- decomposition Ti(CH$_2$)(CH$_3$)* → Ti(CH$_3$)* + CH$_2$* on Si/Ti-terminated C54-structured TiSi$_2$(131) (axes a < b < c): r2SCAN+rVV10//rev-vdW-DF2 (remark: the same calculation in rev-vdW-DF2 missed its lab check; the saddle has no imaginary mode on a rigid slab) activation barrier relative to the adsorbed reactant 0.70 eV
- addition of H$_2$O to [Ga(C$_{10}$H$_{12}$N$_2$O$_8$)]⁻ with loss of H⁺ to form [Ga(C$_{10}$H$_{12}$N$_2$O$_8$)(OH)]²⁻ in aqueous media, ligand, in any protonation state: ethylenediaminetetraacetate: r2SCAN-D4/SMD//B3LYP-D4 with 12 explicit outer waters (remark: the same calculation in ωB97M-V/SMD missed its lab check; the method's mean absolute error on like measurements is 2.6 log units; a structure keeps a stray imaginary mode) pKa value at 25 °C 3.1
- a-InGaO (In:Ga = 1:5), Ga atom (bonded to 5 O; 3.07 Å from the defect) at interstitial H (charge -1; as a hydroxyl; nearest metals Ga at 2.2 Å, In at 2.6 Å, Ga at 2.8 Å, Ga at 2.8 Å and Ga at 3.1 Å): r2SCAN (remark: not checked against measurements; a learned potential made the glass; metals trap two of the electrons, and in HSE06 such forms are almost never as stable as charge +1; includes a lasting rearrangement of the glass; without the cell's charged background, about 0.2 eV higher per unit of positive charge; with the core hole its sign may differ) ΔE$_B$(Ga 1s, initial state) with respect to the pristine-film Ga average -0.40 eV, initial-state Ga 1s core-level shift (CLS) from the same atom's binding energy in the pristine structure -0.20 eV
- ordered Hf$_{0.5}$Zr$_{0.5}$O$_2$ (Pc), Y$_{\mathrm{Hf}}$–N$_{\mathrm{O}}$, polar orthorhombic phase, alternating Hf and Zr (001) planes, +2 charge state, 3-fold coordinated O site, C1 symmetry: r2SCAN average distance between the defect N atom and 2 neighboring O atoms 1.466 Å, net spin magnetic moment 0 Bohr magnetons
- α-cristobalite SiO$_2$(101) surface with 4.9 single silanol groups per nm², band of the Hf-O stretch of O bonded to Hf and Ta (one mode per cell) at the reacting site after the step Ta-O-H* + HfCl4 → Ta-O-HfCl3* + HCl (earlier: TaCl5 binds at O-H and loses Cl as HCl, then H2O replaces the grafted group's Cl with OH, releasing HCl (four times)), A$_{cell}$ = 1.6 nm²: PBEsol (remark: not checked against measurements; the product may have lower forms) surface-normal component of the infrared intensity per cell 60 km/mol
- F at the symmetric (11$\bar{2}$3)[1$\bar{1}$00] tilt GB in Ru (hcp), 1.21 solute atoms/nm²: PBEsol (remark: the same calculation in r2SCAN missed its lab check) segregation energy at the most favorable segregation site, referenced to the lowest-energy bulk Ru site (negative means segregation is favorable) -2.08 eV
- β-Si$_3$N$_4$ (0001) facet functionalized with NH$_2$ at 6.0/nm² and NH at 6.0/nm², W atom (in a molecule with no bond to the surface; bonded to 4 N) of intact adsorbed W(NtBu)2(NMe2)2, adsorbate coverage of 0.67 per nm²: PBEsol ΔSCF on r2SCAN+rVV10 geometries (remark: its lab check passed, but had no case like this; its calibration, in a metal, may not carry over; less sure for a transition metal in a compound) W 4f7/2 core ionization energy (relative to the vacuum level of the surface with no adsorbate, calibrated using one experimental peak) 37.20 eV
- aqueous cleavage of the Sn-O bond of Sn(OH)3-OSn(OH)2CH3 (a cluster model of a tin-oxo resist) by acid hydrolysis with H3O⁺, hydrolysis reaction, 3 additional explicit waters, etchant concentration 1 mol/L: LC-ωPBE-D3(BJ)/SMD//B3LYP-D4 (remark: this method missed its lab check; the change with temperature is unreliable; the metal has fewer neighbors than in many solids, so may react far more easily than its film; the metal may hold too few waters; ωB97M-V's barriers on metals are below measured ones; forms with a further bridge, which can be much lower, were left out) log10(k$_{Eyring}$/s⁻¹) per bond at 80 °C with 1 mol/L etchant 8.1, log10(k$_{Eyring}$/s⁻¹) per bond at 160 °C with 1 mol/L etchant 8.8
- cubic ZnSe, V$_{\mathrm{Zn}}$ center, total magnetic moment 1 μB for q = -1 and 0 μB for q = -2: r2SCAN (remark: such values missed their lab check) emission linewidth at 0 K for electron capture by the -1 charge state 0.13 eV, PL FWHM (0 K, hole capture, initial charge -2) 0.11 eV
- sapphire (Al$_2$O$_3$), La$_{\mathrm{Al}}$–C$_{\mathrm{Al}}$, charge +2, spin 1/2, about C1 symmetry, nucleus: O with 3 Al at 1.79 to 1.98 Å, 2.08 Å from the atom with the most spin: r2SCAN on HSE06 geometries spin density integrated over the atom's Voronoi cell 0.342 electrons
- single W atom adsorbed on Nb(100): r2SCAN+rVV10 (remark: this method missed its lab check on barriers; the program warned about an electronic state) adatom migration barrier for hopping in the most favorable direction 1.317 eV
- reaction WBr5(g) + 5/2 chd(g) → W(s) + 5/2 C6H6(g) + 5 HBr(g), chd: 1,3-cyclohexadiene: optB88-vdW//rev-vdW-DF2 (remark: this method missed its lab check, putting depositions too far uphill) reaction energy without zero-point or thermal corrections 0.74 eV, ΔG at 200 °C with each gas at 1 bar -2.22 eV, ΔG at 300 °C with each gas at 1 bar -2.72 eV, ΔG at 400 °C with each gas at 1 bar -3.22 eV
- baddeleyite (ZrO$_2$), V$_{\mathrm{O}}$–Nb$_{\mathrm{Zr}}$, charge +2, spin 1/2, on the O site with 3 Zr at a mean 2.09 Å, about C1 symmetry, nucleus: Nb with 6 O at 1.93 to 2.24 Å, part of the defect and with the most spin: r2SCAN on HSE06 geometries spin density integrated over the atom's Voronoi cell 0.643 electrons
- aminated m-HfO$_2$(001) surface with bridging NH$_2$ and bridging OH coverages of 3.8 and 3.8 nm⁻², respectively, F atom (in F5Mo; bonded to Mo; F-Mo 1.88 Å; one of 4 alike) of reacted MoF6 (split into F5Mo (on O) and F (on Hf)), adsorbate coverage of 0.95 per nm²: r2SCAN on r2SCAN+rVV10 geometries (remark: the surface is metastable, as it has a lower form; other products may be lower) ground-state q$_{Bader}$(F) -0.63 e, Bader atomic charge q(F) in the core-hole final state, hole charge counted 0.03 e, increase in the adsorbate's Bader electron population with the core hole (an overestimate of the charge transfer) 0.23, initial-state ΔBE(F 1s) range across like atoms (max − min) 0.41 eV
- the reaction Al(C2H5)(CH3O)* → Al(CH3O)* + C2H5* on Al-terminated D023-ZrAl3(110): optB88-vdW//rev-vdW-DF2 (remark: the same calculation in rev-vdW-DF2 missed its lab check) activation barrier relative to the adsorbed reactant 0.89 eV
- solid Ti(C9H27Si4)(NMe2)3 (C9H27Si4 has SMILES C[Si](C)(C)[Si-]([Si](C)(C)C)[Si](C)(C)C), molecular crystal, space group R3c, Z = 2 in the primitive cell, hypothetical structure based on the Hf analogue: PBE0-D4//rev-vdW-DF2 (remark: the same calculation in rev-vdW-DF2 missed its lab check on differences between like compounds; melting and decomposition are ignored; this method overstates metal-organics' vapor pressures, on average over tenfold) log10 of the vapor pressure in Pa at 25 °C -1.6, log10 of the vapor pressure in Pa at 150 °C 3.9, log10 of the vapor pressure in Pa at 200 °C 5.3, log10 of the vapor pressure in Pa at 250 °C 6.4, sublimation point at 1 Torr 372 K
- P diffusion along the Cu(111)/Ta-terminated WC-type TaN(0001) coincidence interface, near-coincidence 4:3 cell, rotated through 30°, TaN layer under -0.6% and -0.6% in-plane strain: RPBE (remark: the same calculation in r2SCAN missed its lab check; an idealized interface) energy penalty for substitutional occupancy by P relative to its most stable state there 0.00 eV, relative energy of the substitutional P–vacancy pair on Cu sites, referenced to the most stable P state there 0.06 eV, energy of interstitial or interstitialcy P above the most favourable P configuration there 0.02 eV
- decomposition of chemisorbed or physisorbed CH$_3$CHNHCH$_3$ to surface-bound CH$_3$CNHCH$_3$ and H on Co/Si-terminated CoSi$_2$(110): r2SCAN+rVV10//rev-vdW-DF2 (remark: not checked against measurements) energy of reaction with all species adsorbed separately 0.48 eV
- otherwise H-passivated (110) surface of Si, band of the Ge-H stretch of GeH bonded to Ge and two Si (one mode per cell) at the reacting site after the step SiH3CH3(g) → SiH2CH3* + H* (at two bonded surface atoms (bare Ge and bare Ge)), A$_{cell}$ = 1.3 nm²: rev-vdW-DF2 (remark: the product may have lower forms) average interatomic distance in the bonds that stretch 1.558 Å
- 3C-SiC (F-43m), F on C's site, net spin 0 μB at charge +3 and 1 μB at charge +2: r2SCAN offset ΔQ of the potential energy curve minima for charge states +3 and +2 0.52 amu^½ Å, max. atomic displacement, +3/+2 0.10 Å
- reaction Ru(Me-amd)2(CO)2* → Ru(CH3NC(CH3)NCH2)(Me-amd)(CO)2* + H* on Ru/Si-terminated CsCl-type RuSi(110), Me-amd: N,N'-dimethylacetamidinate: RPBE//rev-vdW-DF2 (remark: this method puts whole depositions too far uphill) energy of reaction with all species adsorbed separately -0.57 eV
- bare (110)-oriented RuAl surface, ordered monolayer of the thiol C12H10S (R-SH → RS* + ½ H2, R = biphenyl-4-yl): BEEF-vdW on rev-vdW-DF2 geometries (remark: this kind of calculation missed its lab check; r2SCAN+rVV10's magnetism here may be an artefact; at one density or more, a ring has leant over, and binds through its carbons) energetically most favourable coverage on a per-molecule basis, of 3.19 and 3.99 3.99 molecules/nm²
- an As vacancy near the interface of pseudomorphic In0.5Ga0.5As on InP(001), 3.7 Å into the In0.5Ga0.5As from interface 1, at a site bonded to 2 Ga + 2 In, Fermi level at the VBM of In0.5Ga0.5As, against grey As: r2SCAN (remark: one site in one model; the defect moves or rebonds away from this site; not converged with the cell's size; not checked against measurements) ΔH$_f$ (q = -3) 4.89 eV
- non-crystalline In–Ga–Zn oxide with [In]:[Ga]:[Zn] = 1:1:2, Zn atom (bonded to 4 O; 3.29 Å from the defect) at interstitial H (charge -1; as a hydroxyl; nearest metals Zn at 2.5 Å, Zn at 2.5 Å, Zn at 2.7 Å, Ga at 2.8 Å and In at 3.1 Å): r2SCAN (remark: not checked against measurements; a learned potential made the glass; it may ionize in a larger cell; metals trap two of the electrons, and in HSE06 such forms are almost never as stable as charge +1; includes a lasting rearrangement of the glass; without the cell's charged background, about 0.2 eV higher per unit of positive charge; with the core hole its sign may differ) ΔE$_B$(Zn 1s, initial state) with respect to the pristine-film Zn average 0.12 eV, initial-state Zn 1s core-level shift (CLS) from the same atom's binding energy in the pristine structure -0.40 eV